First-principles data

We ran HISS on amorphous indium gallium zinc oxide (In:Ga:Zn = 2:3:1 in atomic ratio) with interstitial oxygen (incorporated as peroxide when the defect charge is 0, one O forming bonds of 2.10 and 2.13 Å to In, the other of 1.91 Å to Ga and 2.33 Å to In, Fermi level at the CB minimum, chemical potential set by ½O2) (remark: a learned potential made the glass; not checked against measurements, and a related check on crystals missed; a single hole may be bound too weakly; one site in one model; a lower form of another sort isn't counted) and found that its formation energy (charge -1) is 0.23 eV.

We ran ωB97M-V//ωB97X-D3(BJ) on the gas-phase dissociative electron attachment e⁻ + BFBr → BBr + F⁻ (remark: not checked against measurements) and found that its thermochemical threshold energy at 0 K is 2.08 eV.

We ran r2SCAN with half a core hole on an O atom (neighbours Zn at 2.08 Å (which has 4 O), In at 2.11 Å (5 O), In at 2.23 Å (6 O), In at 2.25 Å (5 O)) in a-In-Zn-O (cation ratio In:Zn = 1:1) (melt-quench model no. 2, without defects, 1 eV smearing, energy calibration from the experimental ZnO peak position) (remark: not checked against measurements; a learned potential made the glass) and found that its peak cross-section of the O K-edge absorption (1st of 3 peaks) is 1.10 Mb, its peak cross-section of the O K-edge absorption (2nd of 3 peaks) is 0.92 Mb and its peak cross-section of the O K-edge absorption (3rd of 3 peaks) is 0.55 Mb.

We ran r2SCAN on an O atom (bonded to 1 In, 1 Ga and 2 Zn; 2.99 Å from the defect) at an O vacancy (charge 0; the missing O was bonded to 1 In, 2 Ga and 1 Zn; nearest metals Ga at 1.7 Å, Ga at 1.7 Å, Zn at 1.8 Å, In at 2.7 Å and Ga at 3.2 Å) in amorphous In-Ga-Zn oxide (In:Ga:Zn = 1:3:6) (remark: not checked against measurements; a learned potential made the glass; with the core hole its sign may differ) and found that its initial-state O 1s binding-energy shift (relative to its element's mean in the defect-free film) is 0.72 eV and its initial-state O 1s binding-energy shift (relative to the same atom without the defect) is 0.04 eV.

We ran harmonic transition-state theory on r2SCAN+rVV10//rev-vdW-DF2 on the reaction CH2NC* → CHNC* + H* on Co/Si-terminated CoSi(100) (remark: the same calculation in rev-vdW-DF2 missed its lab check on barriers; the slab's lower magnetic state isn't used) and found that its log10 of the forward rate constant in s⁻¹ (200 °C) is 9.3, its log10 of the forward rate constant in s⁻¹ (300 °C) is 9.9, its log10 of the forward rate constant in s⁻¹ (400 °C) is 10.3 and its log10 of the backward rate constant in s⁻¹ (300 °C, per site at unit coverages) is 12.0.

We ran BEEF-vdW on rev-vdW-DF2 geometries on an ordered monolayer of the silanetriol C11H26O4Si (O-H* + R-Si(OH)3 → O-Si(OH)2R* + H2O, R = 11-hydroxyundecyl) on OH-terminated α-quartz SiO2(0001) with 9.7 geminal OH groups per nm² (1-molecule cell, 4.87 molecules/nm²) (remark: this kind of calculation missed its lab check; such changes were mostly too negative; the silanes aren't cross-linked; includes a rearrangement of the surface) and found that its change in work function on coating (the step in the vacuum level, with no band bending) is -0.90 eV.

When the gas-phase reaction Al(NEtMe)3 + H2O → Al(NEtMe)2(OH) + HNEtMe is calculated with PBE0-D3(BJ), the magnitude of the transition state's imaginary frequency is 227 cm-1, the O-H distance in the transition state (breaking bond) is 1.057 Å, the Al-N distance in the transition state (breaking bond) is 1.890 Å, the N-H distance in the transition state (forming bond) is 1.606 Å and the Al-O distance in the transition state (forming bond) is 1.963 Å.

When gaseous c-C3F6 (name: hexafluorocyclopropane) is calculated with ωB97M-V without VV10//ωB97X-D3(BJ), the dipole moment is 0.00 D and the mean static electronic polarizability is 6.06 Å³.

We ran PBE0-D3(BJ)/SMD//B3LYP-D4 on the aqueous cleavage of the Si-O bond of SiF-O at a corner of the cage Si4O6, whose other corners bear H (a cluster model of SiO2) by HF with H3O⁺ (1 M pre-complexed etchant, +3 explicit H2O, associative route) (remark: this method missed its lab check; the change with temperature is unreliable) and found that its log10 of the Eyring rate per bond in s⁻¹ (80 °C, 1 mol/L of preassociated etchant) is 4.0.

We ran rev-vdW-DF2 on Si-terminated PtSi(011) with subsurface interstitial H (axes b < a < c, 1.3 H atoms/nm², most stable site 2.37 to 4.73 Å deep) and found that its largest displacement of a host atom is 0.42 Å and its strain energy of the host lattice is 0.35 eV.

When adsorbed TaBr3 on Al-terminated Al3Ta(110) is calculated with detailed balance with unit sticking on rev-vdW-DF2 (remark: this method missed its lab check on binding energies), the log10 of the desorption rate constant in s⁻¹ (200 °C) is -25.6, the log10 of the desorption rate constant in s⁻¹ (300 °C) is -18.0 and the log10 of the desorption rate constant in s⁻¹ (400 °C) is -12.6.

When a freestanding rutile-type GeO2 (P42/mnm) nanosheet with (110) faces and a thickness of 4 cation layers (clean film held at +2% biaxial lattice strain) is calculated with r2SCAN+rVV10 (remark: not checked against measurements), the mean bond length in cation layer 1 (counted from the surface, mean of both faces) is 1.893 Å and the mean bond length in cation layer 2 (counted from the surface, mean of both faces) is 1.908 Å.

We ran DD-PBE0 on HSE06 geometries on the complex formed by Ge on the Si site and a missing N atom (Ge_Si–v_N) in β-silicon nitride (space group #176) (charge 0, spin 1/2, on the N site with 3 Si at a mean 1.73 Å, about Cs symmetry, nucleus: N with 3 Si at 1.72 to 1.73 Å, 1.72 Å from the atom with the most spin, mean of 2 alike) and found that its isotropic ¹⁴N hyperfine coupling a is 13.7 MHz, its axial ¹⁴N hyperfine coupling b (A∥ = a + 2b) is 2.26 MHz, its quadrupole coupling eQVzz/h of ¹⁴N is -2.30 MHz and its net spin on the atom (in its Voronoi cell) is 0.044 electrons.

We ran r2SCAN on substitutional W on the Al site at the Σ3 (112)[1-10] symmetric tilt grain boundary of CsCl-type RhAl (areal solute density 1/0.87 nm⁻²) (remark: not checked against measurements) and found that its Rice-Wang change in the work of separation per solute atom (negative if embrittling) (solute at its most stable site on either fracture surface) is -0.61 eV, its change in the work of separation per area (solute at its most stable site on either fracture surface) is -0.11 J/m² and its free-surface segregation energy from a substitutional site in bulk RhAl (negative if bound) (solute at its most stable site on either fracture surface) is -1.51 eV.

When the reaction O-H* + SiMe3(NMe2) → O-SiMe3* + HNMe2 (SiMe3(NMe2) = (dimethylamino)trimethylsilane) on Si0.5Ge0.5(100), with OH on each dimer's Si and H on its Ge, on alternate sides of the row (1.22 nm² cell) is calculated with rev-vdW-DF2//r2SCAN+rVV10 (remark: not checked against measurements; one random arrangement of the alloy), the reaction energy (from the separated reactants to the adsorbed products) is -1.25 eV, the reaction energy (from the separated reactants to the separated products) is -0.94 eV and the desorption energy of the gaseous product is 0.30 eV.

We ran HSE06-D3//r2SCAN+rVV10 on HF adsorbed on OH-terminated amorphous Al2O3 (7.2 OH nm⁻²) (coverage 0.90 per nm², reacted: split into F (on Al) and H (on O), 1 F-H bond opened) (remark: not checked against measurements; one small patch, and a learned potential made the glass; the surface is metastable, as it has a lower form; other products may be lower) and found that its reactive adsorption energy from the gas (negative if exothermic) is -0.96 eV.

We ran r2SCAN on HSE06 geometries on Al on Si's site in HfSiO4 (space group I41/amd) (charge 0, spin 1/2, about Cs symmetry, nucleus: Al with 4 O at 1.70 to 1.82 Å, part of the defect, 1.82 Å from the atom with the most spin) (remark: a lower, rearranged state exists; the sign means little, as η is near 1) and found that its quadrupole coupling eQVzz/h of ²⁷Al is 12.3 MHz.

We ran r2SCAN+rVV10 on rescaled r2SCAN geometries on B trapped at a vacancy of Al in TiAl (space group P4/mmm) (B next to 8 Ti and 4 Al, including the vacancy's formation, B taken from B2H6 with release of H2, removed Al referred to the pure element) (remark: not checked against measurements; run without spin, though r2SCAN would give the crystal moments) and found that its solution energy (without zero-point energy) is 1.79 eV and its solution energy (with zero-point energy from r2SCAN) is 1.38 eV.

We ran ωB97X-D3(BJ) on gaseous Zn(MeCp)2 (name: bis(methylcyclopentadienyl)zinc) and found that its zero-point energy is 6.065 eV.

We ran ωB97M-V/SMD//B3LYP-D4 with no outer waters on [Hf(C2F3O2)(OH)3(H2O)2](aq) (distorted octahedral, singlet, ligand bound by 1 carboxyl O; ligand, in any protonation state: trifluoroacetate) and found that its intrinsic atomic orbital charge on Hf is 1.73 e, its intrinsic atomic orbital charge on the trifluoroacetate ligand is -0.66 e, its mean intrinsic atomic orbital charge per water ligand is 0.16 e, its mean intrinsic atomic orbital charge per hydroxide ligand is -0.46 e and its intrinsic atomic orbital charge on the most positive H is 0.441 e.

We ran r2SCAN on Sn on Si's site in TiSi2 (space group Fddd) (remark: not checked against measurements) and found that its solution energy (against bulk Sn and bulk Si) is 1.30 eV.

When chlorine adatom on the (110) surface of tungsten is calculated with optB88-vdW//rev-vdW-DF2 (remark: the same calculation in rev-vdW-DF2 missed its lab check on binding energies), the harmonic free energy of adsorption at 10 Pa (200 °C) is -3.17 eV, the harmonic free energy of adsorption at 10 Pa (300 °C) is -2.96 eV and the harmonic free energy of adsorption at 10 Pa (400 °C) is -2.75 eV.

We ran HSE06 on charge-compensated Sm-doped tetragonal ZrO2 (P42/nmc) with Sm on 6.25% of cation sites and vacancies on 1.56% of O sites (stress-free, Zr30Sm2O63 SQS supercell, one configuration) (remark: not checked against measurements) and found that its mean optical permittivity is 4.69.

We ran rev-vdW-DF2 on O in place of one N atom in the top plane of the N-terminated ε-TaN(10-11) surface (remark: this method missed its lab check on pure metals) and found that its substitution energy (O taken from gaseous H2O minus H2, N returned to gaseous NH3 minus 3/2 H2) is -0.86 eV and its segregation energy (from the like site 4.8 Å deep, negative if this site is favored) is -1.39 eV.

When S on the O site (S_O) in monoclinic hafnium oxide (lowest-energy configuration for each charge state) is calculated with DD-r2SCAN (remark: the supercell may bias an open shell's anisotropy; not checked against measurements), the lowest principal value of the elastic dipole (positive if it expands the crystal) (charge -1, Fermi level at the valence band top) is 2.7 eV, the middle principal value of the elastic dipole (positive if it expands the crystal) (charge -1, Fermi level at the valence band top) is 12.1 eV and the highest principal value of the elastic dipole (positive if it expands the crystal) (charge -1, Fermi level at the valence band top) is 22.3 eV.

When the reaction Al(C2H5)3* → Al(C2H5)2* + C2H5* on Al/Ni-terminated NiAl(110) precovered with 5.3 C2H5 per nm² (slab cell with a surface area of 0.94 nm²) is calculated with harmonic transition-state theory on r2SCAN+rVV10//rev-vdW-DF2 (remark: the same calculation in rev-vdW-DF2 missed its lab check on clean surfaces' barriers; the layer rearranges into a lower form than its reference; an adsorbed state may be short-lived; counts from the reactant's rearranged layer; the top may be too high, as its layer is in a higher form than the reactant's; may be too fast, as any rise to the separated fragments isn't counted), the log10 of the forward rate constant in s⁻¹ (200 °C) is -7.6, the log10 of the forward rate constant in s⁻¹ (300 °C) is -4.7 and the log10 of the forward rate constant in s⁻¹ (400 °C) is -2.6.

When the reaction O-H* + HfCp(OMe)3 → O-Hf(C5H5)(OMe)2* + MeOH (HfCp(OMe)3 = (cyclopentadienyl)trimethoxohafnium) on model native oxide of Mo: a-MoO3, 4.1 OH nm⁻² (in-plane cell area 1.46 nm²) is calculated with HSE06-D3(BJ)//r2SCAN+rVV10 (remark: r2SCAN+rVV10 missed its lab check on barriers; from a constrained structure, not a true saddle; one patch of a glass that a learned potential made), the transition-state energy (relative to the separated reactants) is -0.81 eV.

When t-HfO2 (space group P42/nmc) co-doped with 6.25% Gd and 3.12% Ce on cation sites plus 1.56% compensating V_O per O site (stress-free, Hf29Gd2CeO63 SQS supercell, one configuration) is calculated with r2SCAN+rVV10 (remark: the tetragonal cell is distorted, and is tetragonal only on average; the cell is held, and may deform if free), the mean Born effective charge of Gd is 4.03 e, the mean Born effective charge of Hf is 5.24 e, the mean Born effective charge of Ce is 5.26 e and the mean Born effective charge of O is -2.62 e.

When a C atom (bonded to H and 2 C, and to Ga of the surface) of intact adsorbed InCp on amorphous InGaZnO4 with a surface OH density of 6.9 nm⁻² (adsorbed at an areal density of 0.86/nm²) is calculated with r2SCAN ΔSCF on r2SCAN+rVV10 geometries (remark: not checked against measurements; one small patch, and a learned potential made the glass; the surface is metastable, as it has a lower form; partly dissociated, with a bond stretched by over 18%), the core-level C 1s binding-energy shift (relative to C bonded to H, 2 C and In in gaseous InCp) is -1.26 eV, the initial-state part of the C 1s shift (relative to C bonded to H, 2 C and In in gaseous InCp) is -0.06 eV and the final-state (screening) part of the C 1s shift (relative to C bonded to H, 2 C and In in gaseous InCp) is -1.20 eV.

We ran rev-vdW-DF2 on an ordered monolayer of the phosphonic acid C8H19O3P (R-PO(OH)2 → RPO3H* + H*, R = octyl, H* on a surface anion) on bare wurtzite ZnO(10-10) (2.39 molecules per nm², 2 per cell) (remark: this kind of calculation missed its lab check; protons moved, so the layer isn't quite the equation's product) and found that its monolayer thickness (from the uncoated surface's top atom to the molecules', not counting H) is 8.0 Å.

When atomic O on OH-terminated amorphous Ta2O5 (4.7 OH nm⁻²) (areal density of adsorbates: 0.79 nm⁻²) is calculated with rev-vdW-DF2//r2SCAN+rVV10 (remark: not checked against measurements; one small patch, and a learned potential made the glass; the surface is metastable, as it has a lower form; a bond of the surface opens), the adsorption energy (negative if bound) is -2.55 eV and the adsorption energy (against half a free O2 molecule) is 0.53 eV.

We ran r2SCAN on the V_Al–O complex in copper dialuminide (space group #140) (oxygen with 3 Al in its first coordination shell) (remark: not checked against measurements) and found that its binding energy of interstitial O to the vacancy (positive if they attract, without zero-point energy) is 0.29 eV and its binding energy of interstitial O to the vacancy (positive if they attract, with zero-point energy) is 0.28 eV.